Calculations on orthorhombic AgScSrTe2Se (space group Cmc2_1) with r2SCANh (remark: doubtful: it includes the strain energy of another functional's geometry) yield a ΔH_mix relative to SrScAgTe3 (Cmcm) and SrScAgSe3 (Cmcm) of 15.46 meV atom⁻¹.